Simulation summary

α-cristobalite SiO2(101) with 4.9 single silanols per nm², etch step (*CH2)2(*O)SiF + HF(g) → (*CH2)(*O)SiF2 + *CH3 (HF breaking the Si-C back bond; CH2 in place of two of the site's O neighbours), 1.63 nm² cell by transition-state theory on RPBE//r2SCAN+rVV10 (remark: r2SCAN+rVV10 missed its lab check on barriers) → log10 of the rate of crossing the barrier in s⁻¹ (from the gas at 1 Torr, per free site, 25 °C) -29.6, log10 of the rate of crossing the barrier in s⁻¹ (from the gas at 1 Torr, per free site, 250 °C) -15.9, log10 of the rate of crossing the barrier in s⁻¹ (from the gas at 1 Torr, per free site, 600 °C) -8.5, log10 of the rate constant of crossing the barrier in s⁻¹ (from the adsorbed state, 25 °C) -25.0, log10 of the rate constant of crossing the barrier in s⁻¹ (from the adsorbed state, 250 °C) -9.1, log10 of the rate constant of crossing the barrier in s⁻¹ (from the adsorbed state, 600 °C) -0.6
Si(100)-(2×1):Cl with one Cl on each dimer atom, etch step (*Si)2GeCl2 + Cl2(g) → (*Si)GeCl3 + *SiCl (Cl2 breaking the Ge-Si back bond; once the site has reacted with 1 Cl2; Ge in place of the reacting Si atom), 1.18 nm² slab cell by transition-state theory on RPBE//r2SCAN+rVV10 (remark: r2SCAN+rVV10 missed its lab check on barriers; a lower path may exist; includes the strain of a crowded layer) → log10 of the rate of crossing the barrier in s⁻¹ (from the gas at 1 Torr, per free site, 25 °C) -20.3, log10 of the rate of crossing the barrier in s⁻¹ (from the gas at 1 Torr, per free site, 250 °C) -10.7, log10 of the rate of crossing the barrier in s⁻¹ (from the gas at 1 Torr, per free site, 600 °C) -5.4